crystal  space group  functional  calculated E_gap [eV]
ordered Hf0.25Zr0.75O2  P-42m  r2SCAN+D3(BJ)  4.72